Computed values

rutile TiO₂, nickel dopant on a titanium site (NiTi), charge +2, spin 1, about Cs symmetry, nucleus: Ni with 6 O at 1.85 to 1.87 Å, part of the defect, 1.86 Å from the atom with the most spin by DD-PBE0 on HSE06 geometries (remark: not checked against measurements; a lower, rearranged state exists; the ground state is unsure; the sign means little, as η is near 1) → quadrupole coupling eQVzz/h of ⁶¹Ni -5.18 MHz
rutile GeO₂ (#136), nickel dopant on a germanium site (NiGe), charge -1, spin 1/2, about D2h symmetry, nucleus: Ni with 6 O at 1.88 to 2.00 Å, part of the defect and with the most spin by hybrid DFT (HSE06) (remark: not checked against measurements) → quadrupole coupling eQVzz/h of ⁶¹Ni -58.7 MHz, field-gradient asymmetry η 0.03